Compound  Space group  System  Functional  Remark  Result
hydroxylated monoclinic HfO2(-111), with 2.3 terminal OH and 2.3 bridging OH per nm²  -  Cl atom (in ClHHfO; bonded to Hf) of the adsorbed product of the step (O)2HfCl2* + H2O → (O)2HfCl(OH)* + HCl (earlier: HfCl4 binds at O-H and loses Cl as HCl, then the grafted group loses Cl as HCl to another O-H), coverage 0.76 per nm²  r2SCAN ΔSCF on r2SCAN+rVV10 geometries  not checked against measurements; the product may have lower forms  ΔE<sub>B</sub>(Cl 2p3/2) relative to Hf-bonded Cl in HfCl<sub>4</sub> gas -1.81 eV; Cl 2p3/2 CLS in the initial-state approximation, relative to Cl bonded to Hf in isolated HfCl<sub>4</sub> molecules -1.02 eV; core-hole screening part of the Cl 2p3/2 CLS relative to Cl bonded to Hf in an isolated HfCl<sub>4</sub> molecule -0.79 eV
substitutional Cl on the O site in amorphous In-Zn-O (In:Zn = 1:3)  -  at an O site originally bonded to Zn at 2.02 Å, In at 2.11 Å, In at 2.11 Å, In at 2.45 Å, Fermi level at the conduction band minimum, against ½Cl2 and ½O2  HSE06 (relaxed in HSE06)  a learned potential made the glass; not checked against measurements; one site in one model  energy required to form the defect in charge state +1 1.83 eV
the gas-phase abstraction NbBr5 + H → NbBr4 + HBr  -  -  ωB97X-D3(BJ)  -  ΔS‡(298 K, 1 bar) relative to separated reactants on the doublet surface -78.0 J/(mol K); ZPVE term in the enthalpy barrier for the doublet channel with respect to infinitely separated reactants 2.7 kJ mol⁻¹
GaN (wurtzite)  -  (0001) film at +1% biaxial strain  DFT (r2SCAN)  not checked against measurements  longitudinal wave velocity along the c axis at constant electric displacement 8.01 km/s
gas-phase dissociation TaCl3(OiPr)⁺ → TaCl3⁺ + OiPr  -  -  ωB97M-V//ωB97X-D3(BJ)  not checked against measurements  0 K dissociation energy 5.90 eV
reaction MoH2(cyclo[CCHCHCHCH])(Cp)* → MoH2(Cp)* + cyclo[CCHCHCHCH]* on Si-terminated Mo3Si(110)  -  -  harmonic transition-state theory on RPBE//rev-vdW-DF2  -  log₁₀ of the forward rate constant k<sub>f</sub> (s⁻¹) at 200 °C 6.6; log₁₀ of the forward rate constant k<sub>f</sub> (s⁻¹) at 300 °C 7.8; log₁₀ of the forward rate constant k<sub>f</sub> (s⁻¹) at 400 °C 8.7; lg(k<sub>rev</sub>/s⁻¹) at 300 °C, site-normalised, unit coverages 7.0
H-passivated Si(100)-2×1 surface made up of H–Si–Si–H dimers  -  gain peak (mostly the umbrella of CH3 bonded to C) in the infrared difference spectrum (after less before, reacting groups only, field normal to the surface, 20 cm-1 line width) of the step Si-H* + Si(nPr)(OMe)3 → Si-Si(nPr)(OMe)2* + MeOH, 1.2 nm² cell  r2SCAN+rVV10  the product may have lower forms  harmonic frequency ω 1390 1/cm
4H-SiC  P63mc  Al on Si's site next to B on Si's site, 4H polytype, charge -1, Cs symmetry, local vibrational mode: the highest of 3  HSE06 at r2SCAN's lattice  may lie within the host's longitudinal optical band  harmonic frequency ω 996 1/cm
CuAu-I ordered InGaAs2  P-4m2  vacancy of Ga, net spin 0 μB at charge -1 and 1 μB at charge -2  DD-r2SCAN  the spin is unsure; may be a broken-symmetry spin state  double acceptor level (-1/-2) above E<sub>v</sub> 0.38 eV; double acceptor level (-1/-2) below E<sub>c</sub> 0.27 eV
As substituting for one Al atom in the outermost atomic layer of Al-terminated Al<sub>3</sub>Ti(110)  -  -  RPBE on rescaled rev-vdW-DF2 geometries  the same calculation in rev-vdW-DF2 missed its lab check on pure metals  substitution energy E<sub>sub</sub> with AsH<sub>3</sub> gas minus 3/2 H<sub>2</sub> as the As reservoir and solid Al as the Al reservoir -1.27 eV; segregation energy ΔE<sub>seg</sub> referenced to a like site 5.4 Å beneath the surface (negative values favour this site) -0.81 eV
2×1-reconstructed Si<sub>0.5</sub>Ge<sub>0.5</sub>(100) surface, one F per dimer atom  -  etch step (*Ge)2SiF2 + H(g) → (*Ge)SiHF2 + *Ge• (H• breaking the Si-Ge back bond, from the Si side; once the site has reacted with 1 F2), at a site where one Si atom starts bonded to F at 1.58, F at 1.59, Ge at 2.37, Ge at 2.37 Å, 1.22 nm² cell  r2SCAN+rVV10  not checked against measurements; its electronic state is in doubt; one random arrangement of the alloy  energy of the product relative to the separated reactants -1.47 eV; product energy relative to the isolated reactants, at the most favourable site found -1.54 eV
SnO<sub>2</sub> (P42/mnm) doped on the Sn site at an atomic ratio Nb/(Nb+Sn) of 6.25% (1.7×10²¹ cm⁻³)  -  periodic array of neutral dopants, at the undoped r2SCAN lattice, no spin-orbit coupling  LAK on r2SCAN geometries  not checked against measurements; dopant states pin the Fermi level, so the carrier count is an estimate  majority-spin energy shift due to doping of the lowest-lying state of the split conduction band bottom 0.201 eV; spectral weight of the lowest sublevel of the split conduction band edge (majority spin) 83 %; doping-induced shift of the second-lowest sublevel of the split conduction band edge (majority spin) 0.457 eV; spectral weight of the second-lowest level into which the conduction band edge splits (majority spin) 9 %
cubic Ni-Al compound NiAl  Pm-3m  in shear on (123) along [-1-11], other stresses relaxed  DFT (r2SCAN)  -  change in volume when sheared to 36.8% strain 1.6 %; change in volume when sheared to 38.5% strain 1.7 %; change in volume when sheared to 42% strain 1.9 %; change in volume when sheared to 45.5% strain 2.1 %
H segregant at the Ti-terminated Al(111)/TiN(111) coincidence interface  -  most stable interstitial site, one solute atom per 0.90 nm², matched at 13:12 surface cells, rotated by 16.1°, TiN strained by -1.7% and -1.7%  DFT (r2SCAN)  not checked against measurements; an idealized interface, with no sites tried inside the TiN  E<sub>seg</sub> relative to an interstitial site in bulk Al (negative if bound) -0.73 eV
glassy Ta<sub>2</sub>O<sub>5</sub>  -  reaction Ta-O + H2 → Ta-H + H-O of one molecule with one Ta-O bond, at one 2.05 Å bond picked as typical, with the attacked Ta bonded to 6 O, and the leaving O to 3 Ta at angles of 108° and 124° to the bond  r2SCAN+rVV10  a learned potential made the glass  ΔE<sub>ZPE</sub> (free gas + empty glass → pre-reactive complex) 0.17 eV
electron-impact ion-pair formation from gas-phase SiHClI giving SiHI⁺ and Cl⁻  -  -  B2GP-PLYP-D3(BJ)//ωB97X-D3(BJ)  not checked against measurements  thermodynamic threshold energy at 0 K 8.46 eV
a free-standing (101) film of 12 cation layers cut from polar orthorhombic (Pca21) ZrO2  -  polar axis c, with 1 × (OH⁻ added on the positive face and H⁺ added on the negative face) per 37 Å² cell  PBEsol on r2SCAN+rVV10 geometries  not checked against measurements  surface energy (mean of both faces, relative to the crystal and free H2O at 0 K) 1.14 J/m2; formation energy relative to monoclinic P21/c bulk and gas-phase H<sub>2</sub>O at 0 K 272.9 meV per cation; parent bulk phase energy with the monoclinic (P21/c) bulk set to zero 52.3 meV per cation
the gas-phase reaction ZrCp2Me2 + HF → ZrCp2MeF + CH4  -  -  transition-state theory on PBE0-D3(BJ)  not checked against measurements; the reactants first form a complex; the barrier from the reactants' complex may be much higher  log10(k′/s⁻¹), with k′ the pseudo-first-order rate constant at 100 Pa co-reactant and 200 °C 3.2; log10(k′/s⁻¹), with k′ the pseudo-first-order rate constant at 100 Pa co-reactant and 300 °C 3.0; log10(k′/s⁻¹), with k′ the pseudo-first-order rate constant at 100 Pa co-reactant and 400 °C 2.9
H_O (one H on an O site) in amorphous In-Ga-Zn oxide with In:Ga:Zn = 2:1:1  -  24 sampled sites that can trap electrons, Fermi level at the conduction band minimum  DD-PBE0  a learned potential made the glass; not checked against measurements  proportion of sites with a stable charge of +1 100 %
orthorhombic TiPdGe (titanium palladium germanide)  Pnma  r2SCAN structure, axes b < a < c  DFT (r2SCAN)  its Fermi surface is small, so slight doping could change this greatly  Sharvin conductance per unit area through the (111) plane 0.0507 ×10¹⁵ S/m²
a single Ru adatom on Mo(110) with Pb in a quarter of its top layer  -  -  r2SCAN+rVV10  the adatom is metastable, as it's lower once it enters or rearranges the surface; the added element's arrangement is assumed  ΔE<sub>ex</sub> (exchange with a surface atom) -1.443 eV
cubic CoSi (cobalt silicide)  P2<sub>1</sub>3  vanadium atom occupying a Si lattice site  DFT-PBEsol  not checked against measurements  formation energy relative to the most stable V site in the extreme Co-rich limit, where a native defect has zero formation energy 0.00 eV; formation energy relative to the most stable V site in the extreme Si-rich limit, where a native defect has zero formation energy 1.16 eV; E<sub>f</sub> − E<sub>f</sub>,min for V sites at mid-range chemical potentials 0.00 eV
180° DW on (110) in tetragonal KNbO<sub>3</sub>  -  at -3% biaxial strain across the polar axis  r2SCAN+rVV10  not checked against measurements  calculated energy gap (of a single domain, on the supercell's k-mesh) 2.20 eV; calculated energy gap (with the walls, on the supercell's k-mesh) 2.18 eV; VBM shift relative to a single domain 0.01 eV; conduction band edge relative to a single domain's -0.01 eV
one additional In atom in a low-density amorphous SiO<sub>2</sub> network  -  charge 0, mean over cells' lowest sites  DFT (r2SCAN)  the glass is a bond-switching model  net Bader charge of In 0.15 e; N↑ − N↓ 1 μB
gas-phase Mo(CO)3⁺ production via e⁻ + Mo(CO)3(PF3) → Mo(CO)3⁺ + PF3 + 2e⁻  -  -  PBE0-D3(BJ)//ωB97X-D3(BJ)  not checked against measurements  thermodynamic threshold energy at 0 K 9.57 eV
a-InGaZnO (In:Ga:Zn = 3:2:1)  -  O atom (bonded to 3 Ga at 1.80 to 1.96 Å), defect-free, quenched sample 2  DFT (r2SCAN)  such values missed their lab check; a learned potential made the glass  nuclear quadrupole coupling constant C_Q of ¹⁷O 4.52 MHz; EFG asymmetry parameter η 0.58
wurtzite AlN  P6<sub>3</sub>mc  vacancy–vacancy defect pair (V<sub>Al</sub>–V<sub>N</sub>), charge +3, spin 3/2, about Cs symmetry  r2SCAN on HSE06 geometries  a state with opposed spins is lower; the ground state is unsure  summed spin population Σρ(Al) 0.02 electrons; summed spin population Σρ(N) 2.98 electrons
Al(iPr-amd)Cl2 adsorbed on Al-terminated θ-CuAl2(001)  -  iPr-amd: N,N'-diisopropylacetamidinate  rev-vdW-DF2  -  maximum C-C bond length within the adsorbate 1.53 Å; longest Al-N bond length in the adsorbate 2.00 Å; longest C-N bond length in the adsorbate 1.53 Å; aluminum–chlorine bond length in the adsorbate 2.35 Å
low-density a-InGaZnO<sub>4</sub> (ρ = 5.53 g/cm³)  -  In atom (bonded to 6 O at 2.11 to 2.34 Å), defect-free, quenched sample 5  LAK on r2SCAN geometries  such values missed their lab check, which had only other elements; a learned potential made the glass  quadrupole coupling constant C_Q of ¹¹⁵In 172 MHz
ScF3(100) at its fivefold site  -  reaction Sc(NH3)* + 3 F* → Sc vacancy + ScF3(NH3)(g) at a top Sc atom (originally bonded to 5 F), 1.62 nm² cell  RPBE//r2SCAN+rVV10  not checked against measurements; the vacancy's form may be peculiar to r2SCAN+rVV10  ΔE<sub>des</sub> of the etch product 4.62 eV
gaseous TeEt2  -  name: diethyltellurium  ωB97M-V without VV10//ωB97X-D3(BJ)  not checked against measurements  static isotropic electronic polarizability α<sub>iso</sub> 14.0 Å^3
gas-phase reaction Ru(EtCp)Et(CO)2 + H2 → Ru(EtCp)H(CO)2 + C2H6  -  -  transition-state theory on CCSD(T)//PBE0-D3(BJ)  not checked against measurements; oxidative addition wasn't searched  log10(k′/s⁻¹), with k′ the pseudo-first-order rate constant at 100 Pa co-reactant and 200 °C -18.3; log10(k′/s⁻¹), with k′ the pseudo-first-order rate constant at 100 Pa co-reactant and 300 °C -14.4; log10(k′/s⁻¹), with k′ the pseudo-first-order rate constant at 100 Pa co-reactant and 400 °C -11.6